Simulation summary

formula  space group  case  theory  remark  result  lab value
monoclinic ordered Si₀.₅Ge₀.₅  P2₁/m  biaxial ε_∥ = -1%, (001) plane  DFT-PBEsol  doubtful: the gap is so narrow that the bands may be inverted  electron effective mass 0.26 m_e  -
K2PdC2  P-3m1  -  DFT (LDA)  -  elastic constant C33 313.8 GPa; elastic constant C44 6.28 GPa; Poisson's ratio (Hill average) 0.317  -
monoclinic ordered In₀.₅Al₀.₅N  Cm  (001) biaxial strain, ε_∥ = +1.6%, ε_⊥ = 0  HSE06@PBE  -  calculated smallest direct gap 2.107 eV  In0.5Al0.5N (alloy, wurtzite, P63mc): optical gap 2.56 eV (film, sputtered on sapphire, degenerate n-type 10^20-10^21 cm-3, Burstein-Moss shifted)
monoclinic Ge₅SnSiC₅  Pm  +0.5% axial strain in the [010] direction  DFT-PBEsol  -  volume 13.9 Å³/atom  -